crystal; method; remark; activation energy for migration of the Mg–vacancy pair on Ru sites along [1-100] [eV]; activation energy for migration of the Mg–vacancy pair on Ru sites along [11-2-3] [eV]
diffusion of Mg along the (11-22)[1-100] symmetric tilt GB in hcp Ru; RPBE; the same calculation in r2SCAN missed its lab check; 2.11; 1.61